## GaN (gallium(III) nitride) (P6$_3$mc), S substituting for N at an a-type threading edge dislocation (TED), Burgers vector 1/3⟨11-20⟩, line along [0001], glide plane (1-100), core structure: 5/7 ring, one defect per 10.4 Å of line
r2SCAN meta-GGA results
distance from S to its nearest atom (in the bulk, charge +1): 2.26 Å
Löwdin charge of S (in the bulk, charge +1): -0.09 e

## Cu (copper) (Fm$\bar{3}$m), S_Cu at the 60° 1/2⟨110⟩ dislocation, b = 1/2⟨110⟩, line direction ⟨110⟩, slip plane (111), defect spacing of 7.6 Å along the line
DFT (PBEsol) results
distance from S to its nearest atom (at the core): 2.36 Å
Löwdin charge of S (at the core): -0.66 e
distance of its best site from the core's centre: 3.4 Å
excess Voronoi volume of its best site in the clean core: -2.9 %

## Si (Fd-3m), interstitial S at the Frank partial of interstitial type, Burgers vector 1/3⟨111⟩, line along ⟨110⟩, fault plane (111), core structure: 5/7 ring, with every atom fourfold, one defect per 15.4 Å of line
r2SCAN meta-GGA results
distance from S to its nearest atom (at the core, charge 0): 2.11 Å
Löwdin charge of S (at the core, charge 0): -0.26 e
distance of its best site from the core's centre (charge 0): 2.4 Å
excess Voronoi volume of its best site in the clean core (charge 0): 2.4 %